Simulation summary

DFT (r2SCAN) run on amorphous InGaZnO4 (cooled at 270 K/ps), O atom (bonded to 2 In, 1 Ga and 1 Zn; to 1 In, 1 Ga and 1 Zn without the defect; 2.70 Å from the defect) at interstitial H (charge -1; as H on metal; nearest metals In at 1.8 Å, In at 1.9 Å, In at 2.6 Å, Zn at 3.2 Å and In at 3.6 Å) (remark: such values missed their lab check; a learned potential made the glass; usually not the lowest form at this charge; the sign means little, as η is near 1) finished: ¹⁷O NMR quadrupolar coupling parameter C_Q = 1.80 MHz, EFG asymmetry parameter η = 0.97